First-principles data

formula	system	theory	CBM depth below vacuum [eV]
MgZn2Te3	(100) surface slab, around 11 Å thick, {110} surface in the parent cubic setting	hybrid DFT (HSE06)	3.08